Simulation summary

PBEsol run on wurtzite-type GaN with magnesium substituted on 16.7% and hafnium on 16.7% of the cation sites, (0001) layer, -2% biaxial strain, one quasi-random Ga32Mg8Hf8N48 structure, lowest polarization-inversion path found with no constraint on the path, 48 formula units (remark: not checked against measurements) finished: ferroelectric switching barrier = 81.5 meV per formula unit
r2SCAN run on wurtzite Al0.75Sc0.25N with Mg on 4.17% of the cation sites and Hf on 4.17% of the cation sites, stress-free, one quasi-random Al32Sc12Hf2Mg2N48 cell, uniform polarization reversal through the layered hexagonal structure (remark: not checked against measurements) finished: ferroelectric switching barrier = 96.4 meV per formula unit, energy difference between the reversed and initial states at fixed dopant positions = 11.5 meV per formula unit, Ps along c (ΔP/2) = 112.3 μC/cm2
PBEsol run on wurtzite-type GaN with strontium substituted on 4.17% and titanium on 4.17% of the cation sites, no applied stress, one quasirandom Ga44Sr2Ti2N48 supercell, lowest-energy route found for polarity inversion of 48 f.u., path unconstrained (remark: not checked against measurements) finished: ferroelectric switching barrier = 97.5 meV per formula unit
r2SCAN run on wurtzite GaN with In on 8.33% of the cation sites, (0001) film at +1% biaxial strain, one quasi-random Ga44In4N48 cell, lowest unconstrained path found for polarization reversal in 48 formula units (remark: not checked against measurements) finished: ferroelectric switching barrier = 106.4 meV per formula unit
r²SCAN+rVV10 run on wurtzite-type ZnO with sodium substituted on 8.33% and indium on 8.33% of the cation sites, no applied stress, one quasirandom Zn40Na4In4O48 supercell, lowest-energy route found for polarity inversion of 48 f.u., path unconstrained (remark: not checked against measurements) finished: ferroelectric switching barrier = 55.4 meV per formula unit
PBEsol run on Ba/Ta co-substituted Pca2₁ ZrO2 (Ba on 3.12% of cation sites, Ta on 6.25% of cation sites), no applied stress, one quasirandom Zr29Ta2BaO64 supercell, lowest-energy route found for polarity inversion of 32 f.u., path unconstrained (remark: not checked against measurements) finished: ferroelectric switching barrier = 32.3 meV per formula unit
r2SCAN run on wurtzite-phase AlN in which 12.5% of the cations are replaced by magnesium and 12.5% by hafnium, with the substituents filling neighboring basal cation layers one by one, stress-free conditions, Al36Mg6Hf6N48 computational cell, concerted polarization reversal of the whole cell via the layered hexagonal geometry (remark: not checked against measurements) finished: ferroelectric switching barrier = 177.9 meV per formula unit, energy difference between the reversed and initial states at fixed dopant positions = 0.0 meV per formula unit, Ps along c (ΔP/2) = 127.2 μC/cm2
LDA run on polar orthorhombic (Pca21) HfO2 with La on 6.25% of the cation sites and Nb on 6.25% of the cation sites, (001) film at 0% biaxial strain, one quasi-random Hf28La2Nb2O64 cell, lowest unconstrained path found for polarization reversal in 32 formula units (remark: not checked against measurements) finished: ferroelectric switching barrier = 39.2 meV per formula unit
LDA run on w-AlN with 6.25% Si and 2.08% compensating vacancies on the cation sublattice, (0001) layer, -2% biaxial strain, one quasi-random Al44Si3N48 structure, lowest polarization-inversion path found with no constraint on the path, 48 formula units (remark: not checked against measurements) finished: ferroelectric switching barrier = 81.8 meV per formula unit
r2SCAN run on La/Mo co-substituted Pca2₁ ZrO2 (La on 6.25% of cation sites, Mo on 3.12% of cation sites), stress-free, one SQS (Zr29La2MoO64), homogeneous switching, polar layers become spacers and spacers become polar (remark: not checked against measurements) finished: ferroelectric switching barrier = 26.3 meV per formula unit, energy difference between the reversed and initial states at fixed dopant positions = 6.4 meV per formula unit, Ps along c (ΔP/2) = 46.8 μC/cm2
r²SCAN+rVV10 run on polar orthorhombic ZrO2 (space group 29) with cation-site Er at 6.25% and compensating O vacancies on 1.56% of the O sublattice, (111) thin film, in-plane biaxial strain +2%, one Zr30Er2O63 quasirandom supercell, homogeneous ferroelectric switching along the Pbcm path in which O²⁻ penetrates the cation planes (remark: not checked against measurements) finished: ferroelectric switching barrier = 149.2 meV per formula unit, energy difference between the reversed and initial states at fixed dopant positions = -2.6 meV per formula unit, Ps along c (ΔP/2) = 70.5 μC/cm2, out-of-plane spontaneous polarization = 40.0 μC/cm2
LDA run on polar orthorhombic (Pca21) ZrO2 with Al on 6.25% of the cation sites and Cl on 3.12% of the anion sites, stress-free, one quasi-random Zr30Al2O62Cl2 cell, lowest unconstrained path found for polarization reversal in 32 formula units (remark: not checked against measurements) finished: ferroelectric switching barrier = 46.2 meV per formula unit
r²SCAN+rVV10 run on aluminum- and yttrium-doped Pca2_1 HfO2 with the two dopants on 3.12% and 3.12% of the cation sites respectively and 1.56% of the O sites vacant for charge compensation, stress-free, single Hf30AlYO63 special quasirandom structure, collective polarization reversal through the nonpolar tetragonal intermediate (remark: not checked against measurements; the tetragonal structure is distorted) finished: ferroelectric switching barrier = 59.0 meV per formula unit, energy difference between the reversed and initial states at fixed dopant positions = 9.5 meV per formula unit, Ps along c (ΔP/2) = 48.0 μC/cm2
PBEsol run on o-ZrO2 (Pca2₁, polar) with 1.56% of O sites vacant and uncompensated, (001) film, 0% biaxial strain, Zr32O63 supercell, uniform switching with polar and spacer layers exchanging roles (remark: not checked against measurements) finished: ferroelectric switching barrier = 43.6 meV per formula unit, energy difference between the reversed and initial states at fixed dopant positions = 6.9 meV per formula unit, Ps along c (ΔP/2) = 55.1 μC/cm2
r2SCAN run on polar orthorhombic (Pca21) Hf0.5Zr0.5O2 with Ba on 3.12% of the cation sites and compensating vacancies on 1.56% of the O sites, (001) film at +2% biaxial strain, one quasi-random Zr16Hf15BaO63 cell, lowest unconstrained path found for polarization reversal in 32 formula units (remark: not checked against measurements; the path passes a structure below both polar states; its saddle is one of uniform reversal) finished: ferroelectric switching barrier = 15.4 meV per formula unit
HSE06 on r²SCAN+rVV10 geometries run on orthorhombic Pca2_1 Hf0.5Zr0.5O2 doped with Si on 6.25% of the cation sites, with uncompensated vacancies on 1.56% of the O sites, stress-free, one SQS (Hf15Zr15Si2O63), homogeneous switching, polar layers become spacers and spacers become polar (remark: not checked against measurements) finished: ferroelectric switching barrier = 31.3 meV per formula unit